{"formula": "removal of one neutral chlorine atom from gaseous SCl2⁻ to leave SCl⁻", "xc": "ωB97M-V//ωB97X-D3(BJ)", "remark": "not checked against measurements", "fragmentation energy at 0 K [eV]": 2.10}
{"formula": "gas-phase dissociation IrCp⁺ → Ir + Cp⁺", "xc": "ωB97M-V//ωB97X-D3(BJ)", "remark": "not checked against measurements; includes a large, rough spin-orbit shift", "fragmentation energy at 0 K [eV]": 4.82}
{"formula": "gas-phase dissociation SnMe3(OPh)⁺ → SnMe3 + OPh⁺", "xc": "ωB97M-V//ωB97X-D3(BJ)", "remark": "not checked against measurements", "fragmentation energy at 0 K [eV]": 4.22}
{"formula": "gas-phase dissociation Sn(NMe2)2⁺ → Sn(NMe2)⁺ + NMe2", "xc": "ωB97M-V//ωB97X-D3(BJ)", "remark": "not checked against measurements", "fragmentation energy at 0 K [eV]": 1.72}
{"formula": "the gas-phase dissociation SnMe3(OiPr)⁺ → SnMe2(OiPr) + CH3⁺", "xc": "ωB97M-V//ωB97X-D3(BJ)", "remark": "not checked against measurements", "fragmentation energy at 0 K [eV]": 4.28}
{"formula": "gas-phase dissociation SnMe3(OCH2CF3)⁺ → SnMe2(OCH2CF3) + CH3⁺", "xc": "ωB97M-V//ωB97X-D3(BJ)", "remark": "not checked against measurements", "fragmentation energy at 0 K [eV]": 3.84}
{"formula": "loss of F⁻ from gaseous PtF3⁻ to give PtF2", "xc": "ωB97M-V//ωB97X-D3(BJ)", "remark": "not checked against measurements", "fragmentation energy at 0 K [eV]": 2.81}
{"formula": "removal of one neutral bromine atom from gaseous MoCl2Br2⁻ to leave MoCl2Br⁻", "xc": "ωB97M-V//ωB97X-D3(BJ)", "remark": "not checked against measurements", "fragmentation energy at 0 K [eV]": 3.02}
{"formula": "gas-phase dissociation PtMe3(OH)⁻ (in loosely held pieces) → PtMe3 + OH⁻", "xc": "ωB97M-V//ωB97X-D3(BJ)", "remark": "not checked against measurements", "fragmentation energy at 0 K [eV]": 3.22}
{"formula": "gas-phase dissociation P(NMe2)2⁺ → P(NMe2) + NMe2⁺", "xc": "ωB97M-V//ωB97X-D3(BJ)", "remark": "not checked against measurements; a ground state's spin is unsure; the ion is taken intact, though it has a lower isomer", "fragmentation energy at 0 K [eV]": 6.11}
{"formula": "bond cleavage in isolated ZnH(CF3)⁻ giving ZnH + CF3⁻", "xc": "ωB97M-V//ωB97X-D3(BJ)", "remark": "not checked against measurements", "fragmentation energy at 0 K [eV]": 1.68}
{"formula": "gas-phase dissociation MoO2(acac)⁺ → MoO(acac)⁺ + O", "case": "acac: acetylacetonato", "xc": "ωB97M-V//ωB97X-D3(BJ)", "remark": "not checked against measurements", "fragmentation energy at 0 K [eV]": 5.58}